DFT results

triclinic ZnIn₃PTe₃Se in #1 was studied in HSE06, where its V/N equals 31.0 Å³ per atom.
Within PBEsol, rhombohedral CsNbCl₆ in #148 (external pressure of 4 GPa) is found to have a lowest zone-centre optic mode frequency (negative when imaginary) of 71.52 1/cm.
Within LDA, orthorhombic In₃AlSbAs₃ in #25 is found to have an E_f of -0.22 eV/atom.
orthorhombic ClF₃ in #36 was studied in rVV10, where its calculated lowest direct bandgap equals 2.614 eV.
Within PET-MAD-S 1.6 (machine-learned potential), rhombohedral Cd₇S₅Te₂ in #160 is found to have a V/N of 27.9 Å³ per atom.
Experimentally, Cu2CoGeSe4 (I-42m) has a density of 5.55 g/cm³ (tetragonal). tetragonal Cu₂CoGeSe₄ in #121 was studied in r²SCAN, where its lattice parameter a equals 5.541 Å, its lattice parameter c equals 11.10 Å, its density equals 5.598 g cm⁻³ and its mean nearest-neighbour distance equals 2.393 Å.
Within r2SCAN+D3(BJ), triclinic BiSbS₂Br₂ in #2 is found to have a density of 5.550 g cm⁻³, a mean nearest-neighbour distance of 2.663 Å, a lattice parameter a of 6.370 Å, a lattice parameter b of 7.270 Å, a lattice parameter c of 7.957 Å and a mean separation ⟨d⟩ between antimony and its 5 closest neighbors of 2.771 Å.
Cd3HgZn2Te5Se in Cm was studied in PET-OMat-S (machine-learned potential), where its K_0 equals 38 GPa.
monoclinic Na₄H₂O₂BrCl in #6 was studied in LDA, where its m_e* equals 0.37 m_0.
Within PBEsol, tetragonal Cd₄SnSiO₈ in #82 (remark: doubtful) is found to have a mean clamped-ion dielectric constant of 4.393 and a directionally averaged long-wavelength refractive index of 2.096.
Within HSE06, chalcopyrite ZnSnSb₂ is found to have a V/N of 31.7 Å³ per atom.
Within PBEsol, tetragonal Mn₂OSe in #122 (same cell size and shape as Zn₂OSe) is found to have a lowest zone-centre optic mode frequency (negative when imaginary) of -31.41 1/cm.
tetragonal CdAu₂Al in #123 was studied in rMS-RPBEl, where its D(E) averaged from about 0.2 eV below to about 0.2 eV above E_F equals 0.256 states/eV per atom and its avg. Fermi velocity v_F equals 11.90 10⁵ m/s.
Within PBEsol, orthorhombic VWCN in #31 (remark: without LO-TO splitting) is found to have a highest optical phonon frequency at Γ of 791 1/cm.
Within PBEsol, CaFI in P4/nmm is found to have a K_0 of 19 GPa.
Within HSE03, Mg4LaY in F-43m is found to have a V/N of 27.3 Å³ per atom.